## alpha-quartz SiO2, N_{O}–P_{Si} center, charge +1, spin 1/2, about C1 symmetry, nucleus: O with 1 P at 1.53 Å and 1 Si at 1.68 Å, 2.67 Å from the atom with the most spin
DD-PBE0 on HSE06 geometries results
isotropic ¹⁷O hyperfine coupling a: 1.70 MHz
axial ¹⁷O hyperfine coupling b (A∥ = a + 2b): -0.92 MHz
quadrupole coupling eQVzz/h of ¹⁷O: -7.60 MHz
net spin on the atom (in its Voronoi cell): 0.001 electrons